Calculated properties

* amorphous mixed oxide of indium, gallium and zinc in the atomic proportions 2:3:1, O vacancy holding one H (charge 0; as H on metal; the missing O was bonded to 1 In and 2 Ga; nearest metals Ga at 1.7 Å, In at 2.2 Å, Ga at 2.4 Å, Ga at 3.4 Å and Ga at 3.8 Å): r2SCAN (remark: not checked against measurements; a learned potential made the glass; this form is never the stable one in HSE06) standard deviation σ of the entire In, Ga and H hyperfine pattern in ESR 108.7 mT, standard deviation of the complete electron paramagnetic resonance line shape from hyperfine coupling to all indium, gallium and hydrogen nuclei but the single largest contributor 69.3 mT, spin delocalization (participation ratio, fraction of the ~170-atom cell) 0.043